First-principles data

HSE06+D3(BJ) predicts that IrSeBr [Pmmn] (on the lattice of IrSBr) has a calculated bandgap energy of 0.9 eV.
TASK gives Pb2HgSnS4 [Pmm2] a reflectivity at 589 nm of 38.96 %, an Im(ñ) at 589 nm of 0.925, a refractive index n (λ = 193 nm) of 1.055 and an Im(ñ) at 193 nm of 1.815.
DFT (r2SCAN) predicts that Ca10N4SeS3 [#1] has a calculated bandgap energy of 1.8 eV.
AK13 gives Mg2Al2S2Se3 [#164] a reciprocal of the direction-averaged inverse hole effective mass of 0.727 m_e.
DFT (r2SCAN) predicts that VCo6Ge [#123] (-1.5% biaxial strain in the (001) plane, other dimensions held) (remark: doubtful) has a magnetic moment of 0.7 μB per atom.
DFT (r2SCAN) gives Ba2TlO3F [#129] a calculated smallest direct gap of 1.826 eV.
DFT (PBEsol) predicts that Ga2PAs [Cm] (+1% biaxial strain in the (010) plane) has a calculated smallest direct gap of 0.861 eV. When GaP0.5As0.5 (alloy, F-43m) is measured, the smallest direct gap is 2.04 eV (polycrystal, 1e+17 carriers per cm³, 300 K, electroreflectance).
PBEsol+DMFT gives PbRuO3 [#11] (at 6 GPa) a highest long-lived on-site d-electron moment in the paramagnetic (PM) phase of 0.067 μ_B and a largest instantaneous d-electron local moment of 1.497 μ_B.
DFT (PBEsol) predicts that LaCo [P63/mmc] (+1% biaxial strain in the (0001) plane, other dimensions held) has a M_orb for the most magnetic atomic species of 0.029 μ_B, a strain energy of 1.888 meV atom⁻¹ and an average of the two in-plane principal stresses (tension taken as positive) of 1.592 GPa.
LAK predicts that Sr2TiNbO6 [#225] has a density of states within about 0.2 eV of the Fermi energy of 0.219 states/eV per atom.
DFT (PBEsol) predicts that chalcopyrite CdSnAs2 [#122] has a lattice constant a of 6.109 Å, a cell length c of 12.01 Å, a ρ of 5.644 g cm⁻³, a mean nearest-neighbour distance of 2.628 Å, a distance from cadmium to the closest atom in its first coordination shell of 2.636 Å and a longest Cd–X distance (X = first-shell neighbor) of 2.636 Å. In experiments on CdSnAs2 (I-42d), a = 6.094, c = 11.918 Å (chalcopyrite, x-ray diffraction) and the density is 5.72 g/cm³ (chalcopyrite).
MACE-MPA-0+D3(BJ) (machine-learned potential) predicts that C21H12OSe2 [P2/c] (remark: doubtful: it relaxed to a cell whose proportions differ from the given one's by over 8%) has a lowest optical phonon frequency at Γ (imaginary shown as negative) of 38.61 cm⁻¹.
DFT (PBEsol) predicts that MgCuZn2O4 [I-42m] (at 2 GPa) has a magnetic moment of 0.1 μB per atom.
SevenNet-l3i5 (machine-learned potential) gives AgAlTe2 [Amm2] a heat of formation of -0.3 eV atom⁻¹.
DFT (r2SCAN) gives TiPt3Al5 [#44] a heat of formation of -0.9 eV atom⁻¹.
DFT (r2SCAN) predicts that Sc2Ni3Cu3 [#155] has a volume of 13 Å3/atom.